Simulation summary

CaSc<sub>4</sub>Pd<sub>5</sub> (space group P4/mmm, No. 123) / DFT-PBEsol / compression modulus: 102 GPa